Computed values

According to PBEsol ΔSCF on r²SCAN+rVV10 geometries, an N atom (in C6H16NSi; bonded to 2 C and Si; accepting an H bond from O) of the adsorbed product of the step O-H* + SiMe3(NEt2) → O-SiMe2(NEt2)* + CH4 on hydroxylated α-cristobalite SiO2(101) (single silanols, 4.9 OH/nm²) (coverage 0.61 per nm²) (remark: not checked against measurements; the product may have lower forms) has a core-level N 1s binding-energy shift (relative to N bonded to 2 C and Si in gaseous SiMe3(NEt2)) of 0.81 eV.